First-principles data

Task: estimate the DFT-PBEsol result for orthorhombic Zn₃HgBeSe₅ in Imm2, No. 44.
Answer: lowest optical phonon at the zone centre (negative if imaginary) 23.46 cm⁻¹

Task: estimate the DFT-PBEsol result for Ti2ZrC in P63/mmc.
Answer: lowest optical phonon at the zone centre (negative if imaginary) 19.46 cm⁻¹

Q: What does PET-OMat-S (machine-learned potential) give for Ru3Cu2Al5 in P2/m?
A: The lowest optical phonon at the zone centre (negative if imaginary) is 122.8 cm⁻¹.

Task: estimate the MACE-MPA-0 (machine-learned potential) result for monoclinic PbZn₂As₃ in Cm, No. 8.
Answer: lowest optical phonon at the zone centre (negative if imaginary) 46.91 cm⁻¹

Q: What does DFT-r2SCAN give for hexagonal neptunium(III) iodide in P6₃/m, No. 176 (remark: not the ground state; doubtful)?
A: The lowest optical phonon at the zone centre (negative if imaginary) is 44.54 cm⁻¹.

Task: estimate the SevenNet-l3i5 (machine-learned potential) result for tetragonal RhCr₂Ta₃ in P4/mmm, No. 123.
Answer: lowest optical phonon at the zone centre (negative if imaginary) 60.11 cm⁻¹

Task: estimate the DFT-PBEsol result for hexagonal Os₂SrO₆ in P6₃/mcm, No. 193.
Answer: lowest optical phonon at the zone centre (negative if imaginary) 44.63 cm⁻¹

Task: estimate the DFT-PBEsol result for tetragonal Bi₂GdO₄Cl in P4/mmm, No. 123 (-3% (001) biaxial strain, out-of-plane dimension fixed).
Answer: lowest optical phonon at the zone centre (negative if imaginary) 62.55 cm⁻¹

Task: estimate the DFT-PBEsol result for Fe3Pt8 in C2/m.
Answer: lowest optical phonon at the zone centre (negative if imaginary) 62.08 cm⁻¹

Task: estimate the SevenNet-l3i5 (machine-learned potential) result for Fe4Pd3Ni in I4/mmm.
Answer: lowest optical phonon at the zone centre (negative if imaginary) 50.61 cm⁻¹

Q: What does r2SCAN+D3(BJ)-ATM give for rhombohedral cesium metaniobate in R3m, No. 160?
A: The lowest optical phonon at the zone centre (negative if imaginary) is 156.3 cm⁻¹, the mean electronic relative permittivity is 4.408, the long-wavelength refractive index (mean over directions) is 2.099 and the birefringence (extraordinary less ordinary index) is -0.188.

Q: What does DFT-PBEsol give for trigonal In₂VZr₃C₂ in P3m1, No. 156?
A: The lowest optical phonon at the zone centre (negative if imaginary) is 65.55 cm⁻¹.

Task: estimate the DFT-PBEsol result for Mn3FeV2Al2 in Fmmm (remark: doubtful).
Answer: lowest optical phonon at the zone centre (negative if imaginary) 175.0 cm⁻¹

Q: What does MACE-MPA-0 (machine-learned potential) give for trigonal Hf₃ScC₂Se₂ in P3m1, No. 156?
A: The lowest optical phonon at the zone centre (negative if imaginary) is 65.12 cm⁻¹.

Task: estimate the PET-OMat-S (machine-learned potential) result for D022 niobium trialuminide in I4/mmm, No. 139.
Answer: lowest optical phonon at the zone centre (negative if imaginary) 172.4 cm⁻¹

Task: estimate the HISS result for cubic IrMnZrGe in F4̄3m, No. 216.
Answer: lowest optical phonon at the zone centre (negative if imaginary) 173.5 cm⁻¹